Calculated properties

| Crystal | Space group | Case | Theory | Remark | ¹⁸³W hyperfine tensor principal value of smallest magnitude [MHz] | Tungsten-183 principal hyperfine parameter (middle by magnitude) [MHz] | A(¹⁸³W) principal value (largest in magnitude) [MHz] |
|---|---|---|---|---|---|---|---|
| zincblende SiGe | F-43m | W interstitial, an ordered alloy, charge +1, spin 1/2, about C3v symmetry, nucleus: W with 4 Si at 2.44 to 2.52 Å and 6 Ge at 2.79 to 2.87 Å, part of the defect and with the most spin | HSE06 | transition-metal guests' couplings missed their lab check; sensitive to the k-mesh; much of the isotropic part may be the PAW potential's error; the PAW potential made test molecules' isotropic parts too large; rough, as it's sensitive to the k-mesh; the orbital term is left out, and may be large; the isotropic part lacks core polarization; in a test radical the isotropic part was over 25% off the all-electron value | -17.0 | -45.2 | -45.2 |
| HfZrO4 | Pc | Zr-site Al adjacent to Hf-site W, polar orthorhombic phase, Hf and Zr in alternate (001) planes, charge -2, spin 3/2, about C1 symmetry, nucleus: W with 6 O at 2.08 to 2.24 Å, part of the defect and with the most spin | HSE06 | transition-metal guests' couplings missed their lab check; much of the isotropic part may be the PAW potential's error; the PAW potential made test molecules' isotropic parts too large; the orbital term is left out, and may be large; the isotropic part lacks core polarization; in a test radical the isotropic part was over 25% off the all-electron value | -139 | -144 | -149 |